{"compound": "ZrTaIr2", "space_group": "P4/mmm, no. 123", "system": "Au substitutional on Ir (Au_Ir), 1 in every 16 substituted", "method": "DFT (PBEsol)", "density of states within about 0.4 eV of the Fermi level [states/eV per atom]": 0.752}
{"compound": "Ta2Te3", "system": "S substitutional on Te (S_Te) (site 1 of 3) in a sheet, 1 in every 18 substituted", "method": "DFT (PBEsol)", "density of states within about 0.4 eV of the Fermi level [states/eV per atom]": 0.370}
{"compound": "1T-HfTe2", "space_group": "P-3m1, no. 164", "method": "r2SCAN meta-GGA", "density of states within about 0.4 eV of the Fermi level [states/eV per atom]": 0.195}
{"compound": "Pt8Au", "space_group": "I4/mmm, no. 139", "system": "Pd substitutional on Pt (Pd_Pt) (next to 1 Au and 11 Pt), 1 in every 24 substituted", "method": "DFT (PBEsol)", "density of states within about 0.4 eV of the Fermi level [states/eV per atom]": 1.470}
{"compound": "La3Rh2Pt7", "space_group": "C2/m", "system": "neutral Rh vacancy, 36-atom cell", "method": "HSE12", "density of states within about 0.4 eV of the Fermi level [states/eV per atom]": 0.489}
{"compound": "W", "space_group": "Pm-3n, no. 223", "system": "substitutional Pb dopant (Pb_W) (12-fold site), 1 in every 32 substituted", "method": "HSE06 hybrid DFT", "density of states within about 0.4 eV of the Fermi level [states/eV per atom]": 0.422}
{"compound": "Ba2TiMoO6", "space_group": "I4/mmm", "system": "S substituting for O, 1 in 18", "method": "optB88-vdW", "density of states within about 0.4 eV of the Fermi level [states/eV per atom]": 0.358}
{"compound": "HfTiAsP", "space_group": "P-6m2", "system": "Zr substituting for Hf, 1 in 8", "method": "DFT (PBEsol)", "density of states within about 0.4 eV of the Fermi level [states/eV per atom]": 0.330}
{"compound": "TaMoC2", "space_group": "P-6, no. 174", "system": "neutral Mo vacancy defect (Vac_Mo) (3-fold site), periodic cell with 36 atoms", "method": "r2SCAN meta-GGA", "density of states within about 0.4 eV of the Fermi level [states/eV per atom]": 0.302}
{"compound": "Sr3CaFe4O12", "space_group": "Amm2, no. 38", "system": "K substitutional on Sr (K_Sr) (site 3 of 3), 1 in every 6 substituted", "method": "r2SCAN meta-GGA", "density of states within about 0.4 eV of the Fermi level [states/eV per atom]": 0.162, "spin polarisation near the Fermi level [%]": -3.87, "largest spin moment on one atom [μB]": 3.195}
{"compound": "Ta9Ni2S6", "space_group": "P-62m, no. 189", "system": "Se substitutional on S (Se_S) (4-fold site), Se doping level: 8.33%", "method": "r2SCAN+SOC", "density of states within about 0.4 eV of the Fermi level [states/eV per atom]": 0.441}
{"compound": "Hf4NbC5", "space_group": "C2/m, no. 12", "system": "neutral Hf vacancy defect (Vac_Hf) (site 1 of 2), periodic cell with 30 atoms", "method": "DFT (PBEsol)", "remark": "doubtful: it relaxed to a cell whose proportions differ from the given one's by over 8%", "density of states within about 0.4 eV of the Fermi level [states/eV per atom]": 0.351}